Calculated properties

Within PBEsol, the (010) surface of Sn$_{4}$Co (space group Ccce) (5.7 Å film) (remark: doubtful) is found to have a mean density of states in a window of roughly ±0.2 eV centred on E$_{F}$ of 0.652 states/eV per atom.
S replacing O in Bi$_{2}$Sr$_{5}$O$_{2}$ (space group P4/mmm) (1 in 8) was studied in r2SCAN, where its length of lattice vector a equals 5.165 Å, its lattice constant c equals 10.08 Å, its mean distance between the dopant and its 5 nearest neighbours equals 2.825 Å and its volume change per atom equals 3.223 %.
Within HSE06, a neutral Al vacancy defect (next to 6 Al, 2 La and 4 Sc) in Al$_{8}$Sc$_{3}$La (space group P3m1) (36-atom cell, from the pure elements) (remark: doubtful: it includes the strain energy of another functional's geometry) is found to have a defect formation energy of 1.93 eV.
Within HSE06, a neutral Cd vacancy defect in SnCdPb$_{2}$Te$_{4}$ (space group P4mm) (32-atom cell, from the pure elements) (remark: doubtful: it includes the strain energy of another functional's geometry) is found to have a defect formation energy of 1.58 eV.
The (11$\bar{2}$0) surface of NiLaSi$_{2}$ (space group R$\bar{3}$m) (7.8 Å film) was studied in TM (remark: doubtful: it includes the strain energy of another functional's geometry), where its surface energy σ equals 1.48 J/m^2.
The (110) surface of Pd$_{3}$Cs$_{2}$S$_{4}$ (space group Fmmm) (5.4 Å film) was studied in r2SCAN, where its calculated direct gap E$_{g}$,dir equals 0.309 eV.
Within HSE06, the (110) surface of PdTi$_{5}$ (space group P4/mmm) (4.1 Å film) (remark: doubtful: it includes the strain energy of another functional's geometry) is found to have a surface energy σ of 1.75 J/m^2.
Within HSE06, Cd replacing Bi (site 3 of 4) in Ta$_{2}$Bi$_{4}$O$_{11}$ (space group P$\bar{1}$) (1 in 8) is found to have a calculated largest spacing between adjacent energy levels near the Fermi level of 2.482 eV, a calculated occupied-unoccupied gap of 0.930 eV, a net spin magnetisation per cell of 1 Bohr magnetons and a maximum local spin moment of 0.176 Bohr magnetons.
Co2Pt2Ni5 (space group C2/m) was studied in EAM (force field), where its arithmetic mean of the Voigt and Reuss shear moduli equals 66.08 GPa, its VRH Young's modulus equals 178.4 GPa, its Voigt-Reuss-Hill Poisson ratio ν$_{VRH}$ equals 0.350, its polycrystalline longitudinal sound velocity equals 4.716 km/s, its polycrystalline shear wave velocity equals 2.265 km/s and its θ$_{D}$ from elastic constants equals 336.1 K.
Within LDA, Al substituting for In (next to 3 Cu and 7 Ni) in Ni5Cu3In4 (space group P2/m) (1 in 8) (remark: doubtful: it includes the strain energy of another functional's geometry) is found to have a substitution energy E$_{sub}$ of -1.44 eV.
Within r2SCAN, a neutral Al vacancy defect in AlZr$_{5}$C$_{2}$ (space group P$\bar{6}$m2) (32-atom cell) is found to have an average outward relaxation of the first-neighbor shell around the defect of -0.009 Å and a maximum host-atom displacement Δr$_{max}$ of 0.199 Å.
Within r²SCAN+D3(BJ), Cl replacing Br in Cu$_{2}$Ca$_{3}$O$_{4}$Br$_{2}$ (space group I4/mmm) (10% Cl) is found to have a length of lattice vector a of 3.829 Å, a lattice constant c of 23.25 Å, a mean distance between the dopant and its 5 nearest neighbours of 2.918 Å and a volume change per atom of -0.754 %.
Ta$_{3}$CaBa$_{4}$O$_{12}$ (space group Im$\bar{3}$m) was studied in MACE-MPA-0 (machine-learned potential), where its arithmetic mean of the Voigt and Reuss shear moduli equals 75.60 GPa, its VRH Young's modulus equals 190.0 GPa, its C11 equals 246.2 GPa, its C12 equals 71.80 GPa, its C44 equals 68.73 GPa and its Voigt-Reuss-Hill Poisson ratio ν$_{VRH}$ equals 0.256.
K$_{2}$Sb$_{2}$SSe$_{3}$ (space group P1) was studied in HSE06, where its cell volume per atom equals 33.4 Å3/atom.
Within r2SCAN, a neutral Ba-on-Zn antisite in Cr$_{2}$ZnBaO$_{8}$ (space group R$\bar{3}$) (48-atom cell, from the pure elements) is found to have a defect formation energy of -2.64 eV.
Within LDA, the (001) surface of Sn$_{4}$S$_{5}$ (space group I4/m) (5.5 Å film) (remark: doubtful: it includes the strain energy of another functional's geometry) is found to have a surface energy σ of 0.28 J/m^2.
Within HSE06, the (001) surface of RuTl$_{2}$Cl$_{2}$Br$_{4}$ (space group C2/m) (11.6 Å film) (remark: doubtful: this k-mesh is coarse for a metal) is found to have an ionisation energy of 6.56 eV.
Within PBEsol, MoCoCaSrO$_{6}$ (space group I$\bar{4}$) (remark: doubtful: two programs disagree under PBEsol) is found to have a spin polarisation near the Fermi level of -70.16 %.
Within vdW-DF-C09, a neutral Zr vacancy in Zr2CS MAX phase (space group P63/mmc) (32-atom cell) (remark: doubtful: the average over energy may be far from the value at the Fermi level itself, and can even change the other way) is found to have a mean density of states in a window of roughly ±0.4 eV centred on E$_{F}$ of 0.266 states/eV per atom.
Within mBEEF, rock-salt ScN (space group Fm-3m) is found to have a calculated largest spacing between adjacent energy levels near the Fermi level of 0.492 eV and a calculated occupied-unoccupied gap of 0.492 eV. Measurements on it find a band gap of 0.9 eV.
Within rev-vdW-DF2, the (100) surface of PtCuCaGe$_{2}$ (space group I$\bar{4}$m2) (6.3 Å film) is found to have a workfunction of 4.10 eV.
Within SOGGA, the (0001) surface of AgPd$_{3}$ (space group P6$_{3}$/mmc) (6.9 Å film) is found to have a surface energy σ of 1.56 J/m^2.
Within r2SCAN, a neutral In-on-Zn antisite in Au2Zn2In (space group P4/mbm) (30-atom cell) is found to have a mean density of states in a window of roughly ±0.4 eV centred on E$_{F}$ of 0.302 states/eV per atom.
Within r2SCAN, NbAlO$_{4}$ (space group I4$_{1}$md) is found to have a hole effective mass (harmonic mean over directions) of 1.742 mₑ.
Within r²SCAN+rVV10, In replacing Ge in MnYGeO$_{5}$ (space group P$\bar{1}$) (1 in 4) (remark: doubtful: it includes the strain energy of another functional's geometry) is found to have a substitution energy E$_{sub}$ of 1.66 eV.
An ultrathin sheet of Sn$_{2}$TaS$_{2}$Se$_{4}$ (space group C2/m) (1 layer) was studied in rev-vdW-DF2, where its workfunction equals 5.55 eV.
Cu$_{2}$Pd$_{5}$AgFe (space group Fmm2) was studied in MACE-MPA-0 (machine-learned potential), where its B$_{0}$ equals 145 GPa.
The (10$\bar{1}$0) surface of Al$_{2}$Sc (space group P6$_{3}$/mmc) (9.2 Å film) was studied in optB88-vdW, where its workfunction equals 3.74 eV.
SnNbTi$_{2}$ (space group Fm$\bar{3}$m) was studied in HISS, where its mean density of states in a window of roughly ±0.4 eV centred on E$_{F}$ equals 0.579 states/eV per atom.
Within r2SCAN, the (010) surface of La2NiAu2 (space group C2/m) (8.0 Å film) is found to have a surface energy σ of 1.10 J/m^2.
Within MS-PBEl, Mg replacing Sc in AlMn$_{3}$Sc$_{2}$ (space group R$\bar{3}$m) (1 in 8) (remark: doubtful: it includes the strain energy of another functional's geometry) is found to have a substitution energy E$_{sub}$ of 0.81 eV.
Ga substituting for Al in NbNi2Al (space group P63/mmc) (1 in 8) was studied in HSE06 (remark: doubtful: it includes the strain energy of another functional's geometry), where its substitution energy E$_{sub}$ equals 0.30 eV.